DFT results

* Rb<sub>3</sub>Fe<sub>2</sub>Br<sub>2</sub>Cl<sub>7</sub> in C2/m, no. 12: r2SCAN+U+rVV10 largest atomic moment 3.94 μB, magnetisation 0.00 T, lead of parallel spins over the best other order -96 meV per magnetic atom
* Zr2SiO6 in C2/c: HSE06 theoretical band gap 5.7 eV
* RbMnF<sub>4</sub> in C2/c, no. 15: r²SCAN (remark: the magnetic order is undecided) largest atomic moment 3.24 μB, magnetisation 0.51 T, lead of parallel spins over the best other order 0.0 meV per magnetic atom [expt.: RbMnF4 (phase not stated): ordered moment = 2.97 μB (for Mn, 1.5 K, neutron powder diffraction)]
* OH<sub>2</sub>Cl<sub>2</sub> in Cm, no. 8: rev-vdW-DF2 theoretical band gap 2.4 eV